Calculated properties

compound, symmetry, functional, remark, result
HfInMg2Rh4, "P4/mmm, No. 123", DFT-r2SCAN, "doubtful: the average over energy may be far from the value at the Fermi level itself, and can even change the other way", average DOS within approximately ±0.2 eV of the Fermi level 0.200 states/eV per atom
Ba4PbTe5, "I4/mmm, No. 139", DFT-r2SCAN, -, formation energy per atom -1.78 eV atom⁻¹